{"formula": "hydroxylated (0001) slab of hexagonal La2O3 (OH coverage: 10.0 nm⁻²)", "case": "I atom (bonded to 2 La of the surface; accepting 2 H bonds from O) of reacted SiH2I2 (split into H2ISi (on O) and I (on La)), surface coverage 0.83 nm⁻²", "xc": "PBEsol ΔSCF on r²SCAN+rVV10 geometries", "remark": "its lab check passed, but had no case like this; one of several forms of this termination; the surface is metastable, as it has a lower form; other products may be lower; a little less sure, as it converged slowly", "BE(I 3d5/2) relative to E_vac of the surface prior to adsorption (single-line experimental calibration) [eV]": 622.63}